Task: estimate the DFT (PBEsol) result for ScHfBeAl₃ in R3̄m.
Answer: resistivity at 300 K of a square wire 8 nm wide 59.0 μΩ cm

Task: estimate the DFT (PBEsol) result for Th₃CdN in Pm3̄m.
Answer: resistivity at 300 K of a square wire 8 nm wide 25.1 μΩ cm

Task: estimate the DFT (PBEsol) result for ordered Sr₀.₅Ca₀.₅NiP in P6₃/mmc.
Answer: resistivity at 300 K of a square wire 8 nm wide 18.9 μΩ cm

Task: estimate the DFT (PBEsol) result for SrAuSi in P6̄m2.
Answer: resistivity at 300 K of a square wire 8 nm wide 27.2 μΩ cm

Task: estimate the DFT (PBEsol) result for YNi₂Be₃ in P6/mmm.
Answer: resistivity at 300 K of a square wire 8 nm wide 17.0 μΩ cm

Q: What does DFT (PBEsol) give for Ni2Al2Ge in P-3m1?
A: The resistivity at 300 K of a square wire 8 nm wide is 17.4 μΩ cm.

Task: estimate the DFT (PBEsol) result for LiMoN₂ in R3m.
Answer: resistivity at 300 K of a square wire 8 nm wide 99.5 μΩ cm

Task: estimate the DFT (PBEsol) result for ordered LiMg₀.₅Cd₀.₅ in Fm3̄m.
Answer: resistivity at 300 K of a square wire 8 nm wide 17.3 μΩ cm